{"formula": "Ga₂O₃ with an amorphous structure", "case": "metal with the most spin at an O vacancy holding one H (charge 0; with one electron trapped on metals)", "xc": "HSE06 on r2SCAN geometries", "remark": "not checked against measurements; a learned potential made the glass; this method's Ga and In couplings were 30 to 70% too small in two measured radicals; the isotropic part lacks core polarization; such forms are almost never the stable ones; some sites may ionize in a larger cell", "isotropic ⁶⁹Ga hyperfine coupling (mean over the 6 sites where it's bonded to 4 O) [MHz]": 2788}
{"formula": "a-InGaZnO₄ (cooling rate 3 K/ps)", "case": "Ga atom (neighbours O at 1.81, 1.91 and 1.96 Å; nearest metal Zn at 3.05 Å; 1.8 Å from the defect) with the most spin in its sphere at an O vacancy (charge +1; the missing O was bonded to 2 Ga and 1 Zn; nearest metals Ga at 1.8 Å, Zn at 2.0 Å, Ga at 2.6 Å, Ga at 3.0 Å and Zn at 3.5 Å)", "xc": "HSE06 on r2SCAN geometries", "remark": "not checked against measurements; a learned potential made the glass; this method's Ga and In couplings were 30 to 70% too small in two measured radicals; the isotropic part lacks core polarization; this form is never the stable one in HSE06", "isotropic hyperfine parameter for ⁶⁹Ga [MHz]": 2723, "principal ⁶⁹Ga hyperfine coupling constant of smallest magnitude [MHz]": 2648, "⁶⁹Ga hyperfine coupling A_yy (intermediate-magnitude principal value) [MHz]": 2649, "largest-magnitude ⁶⁹Ga A-tensor principal component [MHz]": 2873}